{"compound": "YCu2BiO2Se2", "space_group": "Cmm2, orthorhombic", "method": "hybrid DFT (HSE06)", "calculated band gap [eV]": 2.03}
{"compound": "Fe2Pt3Pd7", "space_group": "C2/m", "method": "EAM (force field)", "mean atomic volume [Å^3/atom]": 14.1}